## orthorhombic NdPt₃Si₂ (Imma)
r2SCAN results
cell volume per atom: 17.3 Å3/atom